First-principles data

r2SCAN run on hydrogen interstitial (H_i) in amorphous In-Zn oxide with In:Zn = 1:2, charge -1, with H bonded to Zn at 1.65 Å, In at 1.82 Å, Zn at 2.19 Å, and 2.51 Å from the nearest O (remark: a learned potential made the glass; this method's wavenumbers just missed their lab check) finished: harmonic ν_max of H = 1708 1/cm, Q_B(H) = -0.43 e
r2SCAN on r2SCAN+rVV10 geometries run on OH-terminated amorphous SiO2 (4.1 OH nm⁻²), C atom (in C5H15N2Si; bonded to 3 H and Si) of the adsorbed product of the step O-H* + SiMe2(NMe2)2 → O-SiMe(NMe2)2* + CH4, 0.69 nm⁻² coverage (remark: one small patch, and a learned potential made the glass; the surface is metastable, as it has a lower form; the product may have lower forms) finished: net Bader charge of the carbon atom in the ground state = -0.80 e, Bader atomic charge q(C) in the core-hole final state, hole charge counted = -1.40 e, adsorbate's uptake of Bader electrons in response to core ionisation (overstates the charge transfer) = 0.07
rev-vdW-DF2 run on surface step CH3C(CH3)N* + O* → CH3C(CH2)N* + OH* on the (321) face of molybdenum (remark: this method missed its lab check) finished: activation barrier with respect to the separately adsorbed reactants = 1.12 eV
binary-encounter-Bethe (BEB) theory on Hartree-Fock orbitals with an ωB97M-V threshold run on gaseous Ru(NH2)2, name: diamidoruthenium (remark: not checked against measurements; Hartree-Fock's electronic state may differ from DFT's; a ground state's spin is unsure) finished: total electron ionization cross section at 50 eV = 10.5 Å², total electron ionization cross section at 70 eV = 11.0 Å², total electron ionization cross section at 100 eV = 10.9 Å², total electron ionization cross section at 200 eV = 8.83 Å², total electron ionization cross section at 500 eV = 5.31 Å², total electron ionization cross section at 1000 eV = 3.25 Å²
PBEsol on r2SCAN+rVV10 geometries run on short-circuited Al(111)/wurtzite Al0.67Sc0.33N(0001)/Al(111) capacitor, 16 cation layers, ordered zigzag chains of the minority cation, mismatch taken up by straining the fcc Al, abrupt interfaces, no domain walls (remark: the same calculation in HSE06 missed its lab check; an electrode reconstructed) finished: electron injection barrier at the electrode from which the polarization points away = 0.68 eV, conduction-band offset from the electrode Fermi level (P toward the interface) = 0.85 eV, p-type Schottky barrier with polarisation pointing away from the interface = 2.15 eV, hole injection barrier at the electrode to which the polarization points = 1.98 eV
r2SCAN+rVV10 run on monoclinic P21/c HfO2 doped with 6.25% Si on the cation sites, polar-phase (111) in-plane lattice, ε_∥ = -1%, this phase in its lowest-energy epitaxial orientation, single quasirandom Hf30Si2O64 supercell (remark: the monoclinic phase is strongly distorted) finished: average AIM (Bader) charge of Si = 3.30 e, average AIM (Bader) charge of Hf = 2.73 e, average AIM (Bader) charge of O = -1.38 e
r2SCAN+rVV10 run on As2Se3 [C2/m], boron replacing arsenic, 4i lattice site, nearest-neighbour shell of 6 Se atoms, mean separation 2.69 Å finished: minimum B–Se interatomic distance in charge state 0 = 2.06 Å, off-center distance of the B dopant, charge state 0 = 0.79 Å, minimum B–Se interatomic distance in charge state -2 = 2.05 Å, off-center distance of the B dopant, charge state -2 = 0.79 Å
rev-vdW-DF2 with HSE06 band edges run on corundum-type Ga2O3, nickel replacing gallium, Δμ_i = 0 for all elements, relative to the elemental phases (remark: not checked against measurements) finished: formation energy with the Fermi level at midgap = 3.16 eV, equilibrium charge state for a mid-gap Fermi level = 1 e
PBE0-D4//rev-vdW-DF2 run on solid Zr(C8H13O3)4 (C8H13O3 has SMILES CC([O-])=CC(=O)OC(C)(C)C), I41/a molecular crystal with 2 formula units in the primitive unit cell (remark: the same calculation in rev-vdW-DF2 missed its lab check on differences between like compounds; melting and decomposition are ignored; this method overstates metal-organics' vapor pressures, on average over tenfold; a very soft mode may overstate the entropy and pressure) finished: log10(p_vap/Pa) at 25 °C = -6.4, log10(p_vap/Pa) at 200 °C = 4.0, log10(p_vap/Pa) at 250 °C = 5.7, log10(p_vap/Pa) at 300 °C = 7.1, sublimation point at 1 Torr = 428 K
LAK + Boltzmann transport with a constant mean free path run on AuLa2 [Pnma], after r2SCAN structural relaxation, unit cell with b < a < c (remark: not checked against measurements) finished: transverse orbital magnetoresistance Δρ/ρ at Bλ = 100 T nm (averaged over three axes) = 2.3 %, transverse orbital magnetoresistance Δρ/ρ at Bλ = 1000 T nm (averaged over three axes) = 53 %, orbital magnetoresistance with field parallel to current (average of three axes, B times mean free path = 100 T nm) = 1.3 %, orbital magnetoresistance with field parallel to current (average of three axes, B times mean free path = 1000 T nm) = 20 %
r2SCAN+rVV10 run on amorphous TiO2 surface with an OH density of 4.1 nm⁻², reaction [C6H5N]H* + Hf(NMe2)4 → [C6H5N]Hf(NMe2)3* + HNMe2 (Hf(NMe2)4 = tetrakis(dimethylamido)hafnium) at a full inhibitor layer of aniline (bound by aniline + OH* → C6H6N* + H2O; 2.7 per nm²), surface cell area 1.46 nm² (remark: one patch of a glass that a learned potential made) finished: net Bader charge of the reacting H atom at the TS = 0.46 e, net Bader charge of the reacting Hf atom at the TS = 2.43 e
r2SCAN+rVV10//rev-vdW-DF2 run on the reaction SiH3F* → SiH2F* + H* on Si-terminated hexagonal MoSi2(10-11) (remark: not checked against measurements; the surface itself rearranges; a pose with a barely broken bond is lower) finished: reaction energy with each species adsorbed separately = -1.14 eV
RPBE on rescaled rev-vdW-DF2 geometries run on Ni-terminated δ-Ni2Si(100) with W substituted for one Ni atom 4.4 Å below the surface, lattice parameters b < a < c (remark: the same calculation in rev-vdW-DF2 missed its lab check on pure metals; the clean slab may be magnetic) finished: E_f(W_Ni) vs. solid W and FM bulk Ni = 1.43 eV
r2SCAN run on a-InGaZnO (In:Ga:Zn = 5:1:6), O atom (bonded to 2 In, 1 Ga and 1 Zn; 3.50 Å from the defect) at an O vacancy (charge +2; the missing O was bonded to 2 In and 2 Zn; nearest metals Zn at 2.3 Å, In at 2.4 Å, Zn at 2.5 Å, In at 2.6 Å and Zn at 3.0 Å) (remark: not checked against measurements; a learned potential made the glass; without the cell's charged background, about 0.2 eV higher per unit of positive charge; with the core hole its sign may differ) finished: ΔE_B(O 1s, initial state) with respect to the pristine-film O average = 0.60 eV, initial-state oxygen 1s core-electron binding energy minus that of the same atom without the defect = -0.04 eV
r2SCAN with semicore states run on amorphous gallium-zinc oxide (5:1 Ga:Zn), O atom (bonded to 2 Ga at 1.79 Å), melt-quench model no. 2, without defects (remark: such values missed their lab check; a learned potential made the glass) finished: ¹⁷O quadrupolar coupling constant C_Q = -5.44 MHz
RPBE on rescaled r2SCAN geometries run on Al [Fm-3m], freestanding 0.8 nm thick membrane with (100) surface orientation, made, d = 4 ML, current parallel to [001], T = 300 K (remark: not checked against measurements) finished: width-normalised Sharvin conductance G_Sh/W = 16.3 G₀/nm, ballistic conductance per unit area = 1.55 ×10¹⁵ S/m², Sharvin conductance per unit area relative to the bulk value = 1.02, (σ/τ)/(σ/τ)_bulk at equal constant τ = 0.952